crystal	space group	functional	remark	formation energy from the elements [eV atom⁻¹]
chalcopyrite silver aluminum sulfide	-	MS2	-	-0.8
trigonal Nb2Ta3MoC3	P3m1, no. 156	PET-OMat-S (machine-learned potential)	-	-0.5
Zn2Cd3Te5	I-4m2	DFT (PBEsol)	-	-0.4
SrZn2Cl6	C2/m	DFT (PBEsol)	-	-1.6
cubic AlTiSr2O6	Fm-3m, no. 225	DFT (PBEsol)	-	-3.0
MgTlInSnS4	I222	hybrid DFT (HSE06)	-	-0.7
Ba2LaZrO6	C2/m	hybrid DFT (HSE06)	-	-2.9
Li2HgSe	Fm-3m	hybrid DFT (HSE06)	-	-0.8
cubic La4Se3S	Pm-3m, no. 221	hybrid DFT (HSE06)	doubtful: it includes the strain energy of another functional's geometry	-2.2
tetragonal TaNaCs2Se4	I-42m, no. 121	DFT (PBEsol)	-	-1.1
orthorhombic AuCs4Br3	Cmmm, no. 65	PET-OMat-S (machine-learned potential)	-	-1.5
monoclinic PbThLi2Se4	P2/m, no. 10	r2SCAN+SOC	-	-1.4